## In₄GaP₂As₃ (space group #160)
DFT (PBE) results
remark: doubtful: it includes the strain energy of another functional's geometry
formation energy per atom: -0.22 eV per atom

## Ta3WSi2 (space group C2)
PET-MAD-S 1.6 (machine-learned potential) results
formation energy per atom: -0.50 eV per atom

## GeSi₅ (space group #156)
GFN1-xTB (tight binding) results
mean atomic volume: 22.3 Å³/atom

## PbSnSSe (space group #160), (0001)-plane biaxial strain: +1.6%
PET-MAD-S 1.6 (machine-learned potential) results
energy relative to the unstrained structure: 2.780 meV per atom
mean biaxial stress (tension positive): 1.037 GPa

## MoMnB8 (space group P2/m)
PET-OMat-S (machine-learned potential) results
mean atomic volume: 7.9 Å³/atom

## La2CoHfO6 (space group P4/mmm)
DFT (PBEsol) results
remark: doubtful
largest atomic spin magnetic moment: 0.458 μ_B

## rock-salt lead sulfide, +2.4% shear, axes [001] and [110]
optB86b-vdW results
lowest zone-centre optic mode frequency (negative when imaginary): 75.81 1/cm

## Sr₂HfTiO₆ (space group #38), (001)-plane biaxial strain: +1.5%
DFT-LDA results
electron effective mass m*: 1.87 m_e

## Mg₂Cd₂CaZnO₆ (space group #8)
DFT (r2SCAN) results
cell parameter a: 12.59 Å
b lattice parameter: 3.426 Å
unit-cell parameter c: 8.064 Å
density: 4.669 g/cc
average nearest-neighbor distance: 2.023 Å
cell angle beta (conventional cell): 103.8 deg

## AlN (space group Fm-3m), -3% biaxial strain in the (001) plane, other dimensions held
PBEsol+D3(BJ) results
energy relative to the unstrained structure: 35.03 meV per atom
mean biaxial stress (tension positive): -24.02 GPa

## tetragonal ZrOS (space group P4/nmm), -1.5% biaxial strain in the (001) plane
HSE06@PBE results
calculated direct band gap: 1.763 eV

## CdCuAl₄O₈ (space group #216)
SevenNet-l3i5 (machine-learned potential) results
formation energy per atom: -2.34 eV per atom